Crystal & Space group & Case & Theory & Remark & Formation energy [eV per atom] & measured \\
\hline
alpha-Ta2C & P-3m1 & - & DFT (PBEsol) & - & -0.66 & formation enthalpy -210 kJ/mol (298.15 K) \\
KLiNb2O6 & R3m, No. 160 & ordered R3m structure with 70% unlike-atom pairs & RPBE & doubtful: it includes the strain energy of another functional's geometry & -2.23 & - \\
Ba2InPO6 & P4/mmm, No. 123 & - & WC & doubtful: it includes the strain energy of another functional's geometry & -2.22 & - \\
Nb2SiN & P4/mmm & - & PET-OMat-S (machine-learned potential) & - & -0.19 & - \\
CaMgF4 & Cmcm & - & DFT (PBE) & - & -3.61 & - \\
Mg3ZnO4 & Cmmm, No. 65 & - & r2SCAN meta-GGA & doubtful: it includes the strain energy of another functional's geometry & -2.67 & - \\
ZnSnO3 & C2/m, No. 12 & - & DFT (PBE) & - & -1.52 & - \\
HfZr3N4 & Pm-3m, No. 221 & - & SCAN & doubtful: it includes the strain energy of another functional's geometry & -1.99 & - \\
InGaSTe2 & - & isolated sheet & DFT (PBE) & doubtful: it includes the strain energy of another functional's geometry & -0.20 & - \\
In5P3As2 & R3m, No. 160 & - & DFT (PBE) & - & -0.23 & - \\
HfZrO4 & I41/a, No. 88 & - & DFT (PBEsol) & - & -3.59 & - \\
HfZrGe2O8 & C222 & - & r2SCAN meta-GGA & doubtful: it includes the strain energy of another functional's geometry & -2.73 & - \\
Te2SnO6 & P21/c & - & MACE-MPA-0 (machine-learned potential) & - & -1.41 & - \\
GeSb2S4 & I-4m2 & - & PET-MAD-S 1.6 (machine-learned potential) & doubtful: it includes the strain energy of another functional's geometry & -0.15 & - \\
CaZn2N2 & P-3m1, No. 164 & - & TPSS & doubtful: it includes the strain energy of another functional's geometry & -0.41 & - \\
LiYCo2F8 & I422, No. 97 & - & PBE+U & - & -3.14 & - \\